{"compound": "corundum (Al2O3)", "system": "Ni_Al center, charge -2, spin 1/2, about C1 symmetry, nucleus: Ni with 4 O at 1.97 to 2.24 Å, part of the defect and with the most spin", "method": "hybrid DFT (HSE06)", "remark": "transition-metal guests' couplings missed their lab check; much of the isotropic part may be the PAW potential's error; the orbital term is left out, and may be large", "principal ⁶¹Ni hyperfine value (smallest in size) [MHz]": -101, "principal ⁶¹Ni hyperfine value (middle in size) [MHz]": 114, "principal ⁶¹Ni hyperfine value (largest in size) [MHz]": 209, "core-polarization part of the isotropic ⁶¹Ni hyperfine coupling [MHz]": 87.5}